Simulation summary

Calculations on Ir₃Cr (#221) with BEEF-vdW yield an electronic DOS in a window of about ±0.4 eV centered on the Fermi energy of 0.792 states/eV per atom, a spin polarisation in the vicinity of the Fermi level of 37.15 % and a largest single-site spin moment (m_max) of 1.800 μ_B.
Calculations on InAlPSb (Cc) with PBEsol yield a ΔEf of -0.2 eV/atom.
Calculations on Au₂CaSi₂ (100) (#139) (12.9 Å film) with r2SCAN yield an electronic DOS in a window of about ±0.2 eV centered on the Fermi energy of 0.370 states/eV per atom.
With r2SCAN+SOC, we obtain for the (110) surface of Ru3RhAl4 (P4/mmm) (6.3 Å film) an electronic DOS in a window of about ±0.2 eV centered on the Fermi energy of 0.708 states/eV per atom.
Calculations on a neutral gallium-on-arsenic antisite defect (site 1 of 6) in GaIn₆PAs₆ (#160) (42-atom cell) with LDA (remark: doubtful) yield a total spin moment ms of the cell of 0.242 μ_B and a largest single-site spin moment (m_max) of 0.069 μ_B.
With HISS+SOC, we obtain for Sn₂ZrS₆ (#162) a CBM effective mass of 0.52 m_0.
Calculations on cubic K₂CsSb (110) (9.1 Å film) with HSE06 yield a theoretical direct gap Eg,dir of 0.625 eV. In experiments on K2CsSb (cubic, Fm-3m), the band gap is 1.0 eV (p-type photocathode).
Calculations on I substituting for S in TaSnSSe3 (P3m1) (1 in 4) with rev-vdW-DF2 (remark: doubtful: the average over energy may be far from the value at the Fermi level itself, and can even change the other way) yield an electronic DOS in a window of about ±0.4 eV centered on the Fermi energy of 0.336 states/eV per atom.
With LAK, we obtain for a sheet of GeO (Pca21) (1 layer) an IP of 6.1 eV.
With B3LYP, we obtain for anorpiment (As₂S₃) (#2) a theoretical largest eigenvalue gap in the neighborhood of the Fermi level of 2.938 eV and a theoretical energy separation between the highest filled and lowest empty states of 2.938 eV. Experimentally, As2S3 (amorphous) has an optical gap of 2.4 eV (optical absorption and photoconductivity).
Calculations on WTi₄Hf (#65) with PBEsol yield an electronic DOS in a window of about ±0.4 eV centered on the Fermi energy of 1.437 states/eV per atom and a formation energy referenced to the Cmmm phases of Ti₅W and Hf₅W of 6.254 meV atom⁻¹.
Calculations on a neutral vacancy on the titanium sublattice in Ni₇Ti (#225) (32-atom cell, Ti-rich) with r2SCAN yield an E_form of 2.5 eV.
Calculations on the (110) surface of TiNb2Mo (Fm-3m) (4.5 Å film) with PBEsol+DMFT yield a maximum PM-phase persistent d-shell moment of 0.212 μ_B, a maximum instantaneous local moment of a d shell of 1.783 μ_B and a QP mass enhancement of 1.163.
Calculations on the (100) surface of Pt2GeSi2 (P21/m) (11.9 Å film) with HSE06 yield an electronic DOS in a window of about ±0.2 eV centered on the Fermi energy of 0.339 states/eV per atom.
Calculations on Hf₃Ba₂O₈ (#12) with SevenNet-0 (machine-learned potential) yield a cell volume per atom of 17 Å^3/atom.
With SevenNet-l3i5 (machine-learned potential), we obtain for BiAu (110) (#225) (6.2 Å film) an E_surf of 0.5 J m-2.